Simulation summary

| Compound | Space group | Case | Functional | Remark | Density of states within about 0.2 eV of the Fermi level [states/eV per atom] |
|---|---|---|---|---|---|
| monoclinic Na3Bi2 | C2/c | uniaxially strained by +2.4% along [100] | PBE | doubtful | 0.301 |
| orthorhombic TaNbAl6 | Cmmm | (010)-plane biaxial strain: -1.5% | PBE | - | 0.134 |